First-principles data

binary-encounter-Bethe (BEB) theory on G0W0 levels//ωB97X-D3(BJ) predicts that gaseous SiBr2I2 (name: dibromodiiodosilane) (remark: not checked against measurements) has an electron energy at the peak of the ionization cross section of 56 eV.

binary-encounter-Bethe (BEB) theory on G0W0 levels//ωB97X-D3(BJ) gives gaseous InF3(thf) (name: trifluoro(tetrahydrofuran)indium) (remark: not checked against measurements) an electron energy at the peak of the ionization cross section of 96 eV.

binary-encounter-Bethe (BEB) theory on G0W0 levels//ωB97X-D3(BJ) predicts that gaseous SnEtCl3 (name: trichloro(ethyl)tin) (remark: not checked against measurements) has an electron energy at the peak of the ionization cross section of 68 eV.

binary-encounter-Bethe (BEB) theory on G0W0 levels//ωB97X-D3(BJ) gives gaseous TeOF2 (name: difluorooxotellurium) (remark: not checked against measurements) an electron energy at the peak of the ionization cross section of 96 eV.

binary-encounter-Bethe (BEB) theory on G0W0 levels//ωB97X-D3(BJ) gives gaseous SnH2Ph (name: dihydrido(phenyl)tin) (remark: not checked against measurements) an electron energy at the peak of the ionization cross section of 65 eV.

binary-encounter-Bethe (BEB) theory on G0W0 levels//ωB97X-D3(BJ) predicts that gaseous BCl2(OiPr) (name: dichloro(isopropoxy)borane) (remark: not checked against measurements) has an electron energy at the peak of the ionization cross section of 76 eV.

binary-encounter-Bethe (BEB) theory on G0W0 levels//ωB97X-D3(BJ) predicts that gaseous SiCl2(NCO) (name: dichloro(isocyanato)silicon) (remark: not checked against measurements) has an electron energy at the peak of the ionization cross section of 75 eV.

binary-encounter-Bethe (BEB) theory on G0W0 levels//ωB97X-D3(BJ) predicts that gaseous GaCl2(hmds) (name: (bis(trimethylsilyl)amido)dichlorogallium) (remark: not checked against measurements) has an electron energy at the peak of the ionization cross section of 70 eV.